α-cristobalite SiO2(101) with 4.9 single silanols per nm², reaction Ge-O-H* + ZnEt2 → Ge-O-ZnEt* + C2H6 (next cycle's ligand exchange; following O-H* + GeCl4 → O-GeCl3* + HCl and then O-GeCl3* + H2O → O-GeCl2(OH)* + HCl and then O-GeCl2(OH)* + H2O → O-GeCl(OH)2* + HCl and then O-GeCl(OH)2* + H2O → O-Ge(OH)3* + HCl; the grafted Ge is bonded to one O of the surface), 1.63 nm² cell | r2SCAN+rVV10 | computed E_gap (thin slab, incl. surface states, before reaction): 6.47 eV | computed band gap of the thin slab at the transition state (surface states included): 4.47 eV